{"compound": "ordered Ta0.25Nb0.75P", "space_group": "Cc, No. 9", "system": "Cc site ordering, fraction of unlike pairs = 50%", "method": "PBEsol", "energy relative to the C2 order [meV/atom]": 0.158}